DFT results

MFM capacitor at V = 0 (film: Pca21 HfO2 (001), both electrodes: TiN (111) with Ti termination), 8 cation planes thick, rock-salt TiN strained to fit the film, abrupt single-domain model, polarization counted from cubic fluorite, with 1/2 O removed and 1/2 F added for each outermost cation at its top interface, polarized toward the top interface
functional: TASK on r2SCAN+rVV10 geometries
remark: the same calculation in HSE06 missed its lab check
EC − EF at the interface that the polarisation points away from: 1.47 eV
electron Schottky barrier height with polarization pointing toward the interface: 1.28 eV
hole Schottky barrier height with polarization pointing away from the interface: 4.36 eV
hole barrier height for polarization directed toward the interface: 4.55 eV

Ru/o-Hf0.5Zr0.5O2/Ru stack in short circuit ((111)-oriented Pca2_1 film, (0001)-oriented metal), 6 cation planes thick, ordered alloy, hcp Ru strained to fit the film, abrupt single-domain model, polarization counted from cubic fluorite, with V in place of all the outermost cations and 1/2 O added for each outermost cation at its top interface, polarized toward the top interface
functional: HSE06 band edges on the r2SCAN+rVV10 line-up
remark: this method missed its lab check; sensitive to spin; the film became distorted at an interface
EC − EF at the interface that the polarisation points away from: 2.33 eV
electron Schottky barrier height with polarization pointing toward the interface: 3.05 eV
hole Schottky barrier height with polarization pointing away from the interface: 3.41 eV
hole barrier height for polarization directed toward the interface: 2.68 eV